First-principles data

| Crystal | Space group | System | Method | Calculated band-gap energy [eV] |
|---|---|---|---|---|
| orthorhombic InRbPo (001) surface | Cmcm, orthorhombic | 8.3 Å film | DFT-HSE06 | 1.0 |
| cubic SnSrF6 (001) surface | Fm-3m, cubic | 8.7 Å film | DFT-PBEsol | 5.4 |
| CdRb2F2Cl2 | - | (100)-oriented film, about 9 Å thick (on the ordered crystal's own axes), with Cu for the outermost Cd | DFT-HSE06 | 3.0 |
| trigonal Cd2MgSe3 | P-3m1, trigonal | - | LAK | 1.0 |
| Y2SiSe | R-3m | (11-20) surface, 12.1 Å film | r2SCAN+rVV10 | 0.0 |
| tetragonal GaZn2Co2 | P4/mbm, tetragonal | - | DFT-HSE06 | 0.0 |
| Pb2CdS3 | Cmcm | - | DFT-HSE06 | 1.1 |
| tetragonal NiPtCo3Fe5 (110) surface | P4mm, tetragonal | 5.8 Å film | HSEsol | 0.0 |
| Cs2Cd2SnTe4 | C2/m | (010) surface, 9.3 Å film | DFT-HSE06 | 1.8 |
| orthorhombic Pt3Pd3W2 | C222, orthorhombic | - | SOGGA | 0.0 |
| ScGeO | - | (100) film, about 7 Å thick (on the ordered crystal's own axes), with Lu for the outermost Sc | HISS | 0.0 |
| rhombohedral BiCaO3 | R-3, rhombohedral | - | PBEsol+D3 | 0.6 |
| tetragonal ZnIr2Cr | P4/mmm, tetragonal | - | DFT-HSE06 | 0.0 |
| tetragonal Cu2NiMo | P4mm, tetragonal | - | DFT-r2SCAN | 0.0 |
| tetragonal CuZrGeAs | P4/nmm, tetragonal | - | DFT-r2SCAN | 0.0 |
| monoclinic MoTa5 (100) surface | C2/m, monoclinic | 19.6 Å film | HSE12 | 0.0 |
| Pt3Sn4 | C2/m | - | HISS | 0.0 |
| tetragonal ordered Mg0.5Cd0.5S0.5Se0.5 (110) surface | P4/mmm, tetragonal | 16.3 Å film | DFT-HSE06 | 0.8 |
| orthorhombic RuV3 (001) surface | Cmcm, orthorhombic | 8.4 Å film | vdW-DF3-opt1 | 0.0 |
| trigonal Zn2CdSe2Te | P3m1, trigonal | - | DFT-HSE06 | 1.4 |
| CdSnGe2O6 | C2/c | - | SG4 | 1.2 |
| orthorhombic GaMgNO (100) surface | Pca21, orthorhombic | 8.4 Å film | DFT-HSE06 | 2.8 |
| Nb6Cu7 | R-3m | (10-11) surface, 4.2 Å film | HISS | 0.0 |
| SrHfP2 | R3m | (11-20) surface, 7.6 Å film | DFT-HSE06 | 0.9 |